Task: estimate the r2SCAN+rVV10 result for one Ar atom in non-crystalline SiO2 with 1 mol of OH per 6 mol of Si (simulation cell Si36O75H6) (at one cell's lowest site, centred 3.49 Å from the nearest atom of the undisturbed glass, closest contact Ar to O 3.49 Å, at rest) (remark: the glass is a bond-switching model).
Answer: QTAIM charge of Ar 0.00 e, max. atomic displ. (host atoms) 0.00 angstrom and distortion energy of the glass matrix 0.00 eV

Q: What does r2SCAN+rVV10//rev-vdW-DF2 give for the reaction chain-C6* → CCCCC* + C* on Si-terminated IrSi(011) (axes b < a < c) (chain-C6: a chain of bare carbon atoms) (remark: not checked against measurements)?
A: The reaction energy at infinite separation of the adsorbed species is 0.77 eV.

Q: What does ωB97M-V//ωB97X-D3(BJ) give for the gas-phase silylation reaction SiH3N(CH3)2 + SiHCl3 → CH3N(CH3)SiH2SiCl3 + H2?
A: The Eckart transmission coefficient for the highest-energy transition state at 100 °C is 2.4, the Eckart transmission coefficient for the highest-energy transition state at 200 °C is 1.7, the Eckart transmission coefficient for the highest-energy transition state at 300 °C is 1.4 and the Eckart transmission coefficient for the highest-energy transition state at 400 °C is 1.3.

Q: What does DD-r2SCAN give for a Si atom occupying a Zr lattice site in baddeleyite (ZrO2) (net spin 1 μB at charge +1 and 0 μB at charge 0, in a metastable form at charge 0) (remark: it has rearranged away from the named sites; such values missed their lab check)?
A: The relaxation energy in charge state +1, from the equilibrium geometry of charge state 0 is 1.38 eV, the SHR in charge state +1, from the geometry of charge state 0 is 35, the energy of the effective phonon mode at charge +1, 1D configuration coordinate for the +1/0 transition is 35 meV, the relaxation energy in charge state 0, from the equilibrium geometry of charge state +1 is 1.55 eV, the SHR in charge state 0, from the geometry of charge state +1 is 36 and the energy of the effective phonon mode at charge 0, 1D configuration coordinate for the +1/0 transition is 39 meV.

Q: What does a mean-field microkinetic model on rev-vdW-DF2 (worse than guessing on published processes) give for three-step thermal ALD of Ir on the Ir(111) surface with sequential IrH(CO)4, O2 and NH3 exposures (doses: 10 Pa for 2 s then 100 Pa for 10 s then 100 Pa for 10 s, with 5 s purges) (remark: this model missed its lab check; the model has no sink for the precursor's carbon, so any that stays limits growth; unlimited, CVD-like growth from an endless supply of gas; the outcome rests on a by-product's vapour pressure, which is very unsure)?
A: The net Ir GPC at 400 °C is 120000 atoms/nm².

Task: estimate the r2SCAN with HSE06 band edges result for an interstitial Ar atom in α-Al2O3 (in the growth that favours it most, with chemical potentials relative to the elements of 0 eV for Ar) (remark: a lower state may be missing; the guest may have taken a host atom's site; not checked against measurements).
Answer: defect formation energy ΔHD,q (q = +2, EF = EV) 7.59 eV

Q: What does LAK on r2SCAN geometries give for an O atom (bonded to 3 In at 2.05 to 2.09 Å) (the lower in coupling of 2 such) in In2O3 (amorphous) (defect-free, quenched sample 2) (remark: such values missed their lab check; a learned potential made the glass)?
A: The ¹⁷O quadrupole coupling C_Q (eQV_zz/h) is 4.75 MHz.

Task: estimate the ωB97M-V//ωB97X-D3(BJ) result for gaseous NbF5(CO) (name: carbonylpentafluoroniobium).
Answer: Nb 4d component of the MO hosting the attached electron after geometry relaxation of the anion 53 %, F 2p component of the MO hosting the attached electron after geometry relaxation of the anion 19 %, C 2p component of the MO hosting the attached electron after geometry relaxation of the anion 12 %, O 2p component of the MO hosting the attached electron after geometry relaxation of the anion 8 %, fraction of the relaxed anion's excess-electron orbital outside the occupied free-atom shells 8 % and rms radius of the added electron's orbital at the anion equilibrium geometry 1.7 angstrom

Task: estimate the rev-vdW-DF2//r2SCAN+rVV10 result for the reaction Zr(NMe2)4 → C8H23N4Zr* + H* (by C-H scission, with the H going to the surface's N; Zr(NMe2)4 = tetrakis(dimethylamido)zirconium) on clean TiN (100) facet (1.16 nm² cell) (remark: r2SCAN+rVV10 missed its lab check on barriers).
Answer: transition-state energy relative to the adsorbed state 1.32 eV and energy of the transition state with respect to the separated reactants -1.34 eV

Task: estimate the r2SCAN+rVV10 result for adsorbed SiI4 on the Si0.5Ge0.5(100)-2×1 surface with singly H-terminated dimers (one H per dimer atom) (coverage 0.82 per nm², intact) (remark: one random arrangement of the alloy).
Answer: net Bader charge of the adsorbate 0.02 e and ΔE_vac on adsorption -0.06 eV

Q: What does RPBE on r2SCAN+rVV10 geometries give for one Li adatom on freestanding perfect 1H-WSe2 monolayer with the in-plane lattice expanded by 4% biaxially (remark: not checked against measurements)?
A: The penetration barrier through the sheet from the landing site is 2.46 eV.

Task: estimate the DD-RSH-CAM result for an interstitial Cu atom in α-quartz GeO2 (remark: a lower state may be missing; this method missed its lab check on levels).
Answer: no-phonon line energy for hole trapping by the defect in charge state +1 4.81 eV, structural relaxation energy after a defect of charge +1 captures a hole 1.38 eV, mean phonon energy of the q → q + 1 hole-capture transition with q = +1 60 meV, classical barrier for nonradiative hole capture in charge state +1 2.15 eV, peak emission energy Eem for hole capture at charge +1 (if radiative) 3.44 eV and emission bandwidth at 300 K for hole capture by a center of charge +1 0.75 eV

Task: estimate the HISS result for nitrogen substituting for oxygen in amorphous indium gallium zinc oxide (In:Ga:Zn = 4:1:1) (at an O site originally bonded to In at 2.05 Å, In at 2.18 Å, In at 2.26 Å, In at 2.46 Å, Fermi level at the conduction band minimum, against ½N2 and ½O2) (remark: a learned potential made the glass; not checked against measurements, and a related check on crystals missed; a single hole may be bound too weakly; one site in one model).
Answer: energy of formation for charge state 0 4.71 eV

Task: estimate the r2SCAN+rVV10 result for one Sr atom on free-standing monolayer 1H-MoS2 with one S vacancy in the upper face (remark: this method missed its lab check).
Answer: binding strength at the deepest site, measured from the isolated atom (positive if bound) 4.43 eV, formation energy at the most stable site, referenced to bulk Sr -2.45 eV and energy at the global minimum site vs. adatom on the pristine sheet -2.70 eV

Q: What does r2SCAN+rVV10 give for rutile TiO2 ((110) film clamped to the lattice of IrO2, space group Cmm2, the ideal rutile cell's axes a ≤ b) (remark: not checked against measurements; undoped rutile TiO2 comes out much too soft)?
A: The polar displacement parallel to a averaged over titanium sites is 0.000 angstrom, the average Ti polar off-centering along b is 0.000 angstrom and the mean Ti polar displacement ⟨uc⟩ is 0.207 angstrom.

Q: What does DFT-r2SCAN give for the C_i-O_i defect pair in CuAl2 (I4/mcm, #140) (θ phase structure, 96-site supercell, 3.50 Å apart, sharing 1 host neighbour, C beside 5 Al, O beside 4 Al)?
A: The change in total relaxation volume on association of the two defects is -0.3 Å3, the maximum displacement d_max of the host atoms is 0.51 angstrom, the net Bader charge of carbon is -2.90 e, the minimum C-Al distance is 1.94 angstrom, the net Bader charge of oxygen is -1.82 e and the minimum O-Al distance is 1.92 angstrom.

Q: What does rev-vdW-DF2 give for Janus 2H WSSe monolayer (no substrate) with substitutional Cl_Se (remark: such values missed their lab check)?
A: The charge-state transition level (+/0) referenced to the VBM is 1.12 eV, the charge-state transition level (+/0) under the CBM is 0.62 eV, the (+1/0) charge transition level relative to the vacuum level is -4.52 eV, the charge-state transition level (0/-) referenced to the VBM is 1.70 eV, the charge-state transition level (0/-) under the CBM is 0.04 eV and the (0/-1) charge transition level relative to the vacuum level is -3.94 eV.

Task: estimate the ωB97M-V//ωB97X-D3(BJ) result for the homogeneous gas-phase protolytic reaction between WCl5 and N2H4 producing W(NH2NH)Cl4 and HCl (remark: this method missed its lab check on activation energies; a lower saddle may exist; a far lower saddle may exist; strong spin-orbit coupling is left out).
Answer: transition-state enthalpy at 298 K (relative to the separated reactants, doublet path, step 1 of 2) -38.5 kJ/mol

Q: What does DFT-PBEsol give for tetragonal (P42/nmc) HfO2 with In on 12.5% of the cation sites and Nb on 12.5% of the cation sites (stress-free, one quasi-random Hf24In4Nb4O64 cell) (remark: not checked against measurements; the tetragonal cell is distorted, and is tetragonal only on average)?
A: The shortest pseudocubic lattice parameter is 5.055 angstrom, the intermediate pseudocubic lattice parameter is 5.072 angstrom and the maximum pseudocubic lattice parameter is 5.218 angstrom.

Task: estimate the r2SCAN+rVV10 result for one Kr atom on free-standing graphene with a six-atom hole (one ring) whose 6 rim atoms are replaced by O (in its physisorption well).
Answer: out-of-plane distance from the sheet's midplane 2.19 angstrom, in-plane radial distance r from the defect center 0.00 angstrom, Bader effective charge of Kr 0.01 e, shortest guest–sheet Kr–O distance 3.58 angstrom, maximum displacement magnitude u_max among sheet atoms 0.01 angstrom and M_tot (spin) 0.00 Bohr magnetons

Q: What does HSE06-D3(BJ)//r2SCAN+rVV10 give for the etch step CF3I(g) → CF3 (on 1 O) + I (on 2 Zn) (CF3I breaking its C-I bond) on pristine amorphous InGaZnO4 (1.16 nm² cell) (remark: one patch of a glass that a learned potential made)?
A: The calculated initial thin-slab band gap including surface states is 2.99 eV, the pre-reaction highest occupied energy level of the slab with respect to vacuum is -8.03 eV, the lowest unoccupied level of the slab relative to the vacuum level before reaction is -5.04 eV, the calculated thin-slab bandgap (transition state, surface states included) is 2.23 eV and the calculated E_gap (thin slab, incl. surface states, products adsorbed) is 2.82 eV.

Task: estimate the rev-vdW-DF2 result for an adlayer of CH3O on Al/Co-terminated CoAl(110) (0.91 nm² cell) (remark: not checked against measurements; the surface itself rearranges; the program warned about an electronic state).
Answer: adsorbate formation energy, averaged over all adsorbates at 12.1/nm², with respect to CH4(g), H2O(g) and H2(g) 0.75 eV

Q: What does LAK on r2SCAN geometries give for an O atom (bonded to 3 In and 1 Ga; 2.35 Å from the defect) at interstitial H (charge -1; as H on metal; nearest metals In at 1.8 Å, Ga at 2.2 Å, Zn at 2.3 Å, In at 3.1 Å and In at 3.3 Å) in a-InGaZnO (In:Ga:Zn = 3:1:2) (remark: such values missed their lab check; a learned potential made the glass; usually not the lowest form at this charge)?
A: The ¹⁷O quadrupole coupling C_Q (eQV_zz/h) is -3.57 MHz.

Q: What does scalar-relativistic MP2 give for an isolated system of one neutral titanium atom and one neutral antimony atom (lowest electronic state found, head-on collision, by centre-of-mass energy) (remark: not checked against measurements)?
A: The classical turning point at 100 eV is 1.129 angstrom, the classical turning point at 300 eV is 0.855 angstrom and the classical turning point at 1000 eV is 0.609 angstrom.